Calculated properties

With ωB97M-V//r2SCAN+rVV10, we obtain for the reaction Hf* + F* + H2O(g) → Hf(OH)* + HF(g) at a top Hf atom (originally bonded to 6 F; already out on the surface, 6.3 Å from its lattice site) on fluorinated monoclinic HfO2(-111), with 18.3 F per nm² (in a rebuilt form of the surface, 1.31 nm² cell) (remark: not checked against measurements; the surface has many rebuilt forms, and lower ones may exist; the surface is metastable, as it has a lower form) a reaction energy of the ligand's uptake of 0.34 eV.